Calculated properties

Calculations on LaZrCo2Si2 (P-3m1, no. 164) with RPA@r2SCAN yield an energy of formation of -0.6 eV per atom.